crystal & space group & functional & remark & result \\
\hline
InB$_{2}$N$_{3}$ & P3m1, No. 156 & SevenNet-l3i5 (machine-learned potential) & without LO-TO splitting & highest zone-center phonon frequency 1212 cm⁻¹ \\
Mg$_{2}$Hg$_{2}$SeTe$_{3}$ & P$\bar{4}$m2, No. 115 & DFT-PBEsol & - & elastic Debye temperature 153.0 K \\
CsLi2Sb & R-3m & DFT-r2SCAN & - & formation energy -0.71 eV per atom \\
InAl$_{4}$As$_{4}$Sb & R3m, No. 160 & DFT-r2SCAN & - & lowest optical phonon at the zone centre (negative if imaginary) 40.88 cm⁻¹; mean lattice thermal conductivity at 300 K 26.46 W/(m K); lattice thermal conductivity across the c axis at 300 K 32.92 W/(m K); mean lattice thermal conductivity at 300 K with a single isotope of each element 26.65 W/(m K) \\